the gas-phase dissociative electron attachment e⁻ + S(NHMe)(NEtMe) → S(NHMe) + NEtMe⁻ | ωB97M-V//ωB97X-D3(BJ) (remark: not checked against measurements) | thermochemical threshold energy at 0 K 1.54 eV